DFT results

CuGaTeSe (I2<sub>1</sub>2<sub>1</sub>2<sub>1</sub>), (110) facet, outermost layer CuGaTe<sub>2</sub>, subsurface CuGaSe<sub>2</sub>, from the bulk band edges | r2SCAN+rVV10 | electron affinity: 4.35 eV
C<sub>18</sub>H<sub>28</sub>Cl<sub>4</sub>N<sub>4</sub>O<sub>10</sub>S<sub>2</sub>Zn (P-1), (1-10) facet, outermost layer H (out of CHS), subsurface H (out of CH), H, C (out of CH), CH (out of COH), a half-occupied layer of H, N, H (out of CH), Cl, C (out of CH), a half-occupied layer of H, O (out of COH), H, Cl, O, H (out of CH), H, CH<sub>2</sub>, C (out of CH), CH, H, CS (out of CHS) and C<sub>2</sub>O<sub>2</sub>, from the bulk band edges | HSE06 | electron affinity: 1.31 eV